Computed values

According to r²SCAN, gamma-TiH (#131) (under biaxial strain of -2.4% in the (001) plane) (remark: doubtful: the k-mesh, or the interpolation on it, may be too coarse) has a N(E) within ~0.2 eV of E_F of 0.483 states/eV per atom.